r2SCAN+rVV10 predicts that In4Se (321) (#87) has a surface energy γ of 0.44 J m⁻².
r2SCAN+rVV10 gives the (10-13) surface of Ti2Nb3Mo4 (P-3m1) a surface energy γ of 2.79 J m⁻².